DFT results

r2SCAN+rVV10 gives a-SiC5.25 (2.243 g/cc) (remark: a learned potential made the glass) a Young's modulus of 225 GPa, a mean coordination of 3.29, a mean bond length of 1.622 Å, a formation energy of 0.552 eV/atom and a pressure of -3.0 GPa.

r2SCAN+rVV10 gives amorphous C76B14Si10 at 2.551 g/cm³ (remark: a learned potential made the glass) a Young's modulus of 309 GPa, a mean coordination of 3.48, a mean bond length of 1.608 Å, a formation energy of 0.492 eV/atom and a pressure of 0.91 GPa.

r2SCAN+rVV10 predicts that a-C:H (69 at.% C and 31 at.% H, 2.788 g/cc) (remark: a learned potential made the glass) has a Young's modulus of 543 GPa, a mean coordination of 3.76, a mean bond length of 1.501 Å, a formation energy of 0.364 eV/atom and a pressure of 32 GPa.

r2SCAN+rVV10 predicts that amorphous Si42N31C27 at 2.677 g/cm³ (remark: a learned potential made the glass) has a Young's modulus of 231 GPa, a mean coordination of 3.48, a mean bond length of 1.804 Å, a formation energy of -0.351 eV/atom and a pressure of -7.7 GPa.

r2SCAN+rVV10 predicts that a-Si:H (57 at.% Si and 43 at.% H, 2.019 g/cc) (remark: a learned potential made the glass) has a Young's modulus of 70.1 GPa, a mean coordination of 3.99, a mean bond length of 2.319 Å, a formation energy of 0.194 eV/atom and a pressure of 4.5 GPa.

r2SCAN+rVV10 gives a-BN:H (43 at.% B, 30 at.% N and 27 at.% H, 2.879 g/cc) (remark: a learned potential made the glass) a Young's modulus of 493 GPa, a mean coordination of 4.21, a mean bond length of 1.571 Å, a formation energy of -0.377 eV/atom and a pressure of 34 GPa.

r2SCAN+rVV10 gives a-SiN1.222 (2.775 g/cc) (remark: a learned potential made the glass) a Young's modulus of 230 GPa, a mean bond length of 1.793 Å, a formation energy of -0.976 eV/atom and a pressure of -8.4 GPa.

r2SCAN+rVV10 predicts that a-SiCN:H (51 at.% Si, 28 at.% C, 15 at.% N and 6 at.% H, 2.191 g/cc) (remark: a learned potential made the glass) has a Young's modulus of 135 GPa, a mean bond length of 1.933 Å, a formation energy of -0.0249 eV/atom and a pressure of -7.1 GPa.